{"compound": "Au at the Σ9 (114)[1-10] symmetric tilt grain boundary in bcc Mo", "system": "one solute atom per 0.84 nm²", "method": "GGA-PBEsol", "remark": "the same calculation in r2SCAN missed its lab check", "solute binding energy at the most stable site relative to a substitutional site in bulk Mo, negative if bound [eV]": -1.27}